crystal, symmetry, functional, remark, result
"HfO2: the (−111) surface of monoclinic HfO2 with 2 F and 2 H added, and 1 O removed, structure 59d949", -, r2SCAN, -, energy from the start -3.43 eV
"Al3InAs3Sb on AlGa3Sb4 at +0% strain, cation first", -, VASP (PBE), positive if it keeps its carrier in the second material, valence band offset 0.501 eV; conduction band offset -0.264 eV
Ti3Cd2C2, R-3m, r2SCAN, -, volume 14 Å³/atom
Sr2LuTaO6, C2/m, r2SCAN, -, "electronic permittivity 4.12; lowest optical vibration at Γ 75 cm⁻¹; highest vibration at Γ, with the longitudinal shift 822 cm⁻¹"